Simulation summary

bond-breaking step CH3CO* → CH2CO* + hydrogen adatom on iridium (111) with a preadsorbed CO density of 7.8 nm⁻², 1.03 nm² cell by harmonic transition-state theory on r2SCAN+rVV10//rev-vdW-DF2 (remark: the same calculation in rev-vdW-DF2 missed its lab check on clean surfaces' barriers; the layer rearranges into a higher form than its reference, and a lower one may exist) -> decadic logarithm of the forward rate coefficient in s⁻¹ at 200 °C 0.4, decadic logarithm of the forward rate coefficient in s⁻¹ at 300 °C 2.5, decadic logarithm of the forward rate coefficient in s⁻¹ at 400 °C 4.0, log10 of the backward rate constant in site⁻¹ s⁻¹ at 300 °C and unit coverages 7.0
CHCO* → CHC* + O* on Ru(0001) precovered with 11.8 O/nm², 1.02 nm² cell by harmonic transition-state theory on r2SCAN+rVV10//rev-vdW-DF2 (remark: the same calculation in rev-vdW-DF2 missed its lab check on clean surfaces' barriers; an adsorbed state may be short-lived) -> decadic logarithm of the forward rate coefficient in s⁻¹ at 200 °C -13.8, decadic logarithm of the forward rate coefficient in s⁻¹ at 300 °C -9.4, decadic logarithm of the forward rate coefficient in s⁻¹ at 400 °C -6.2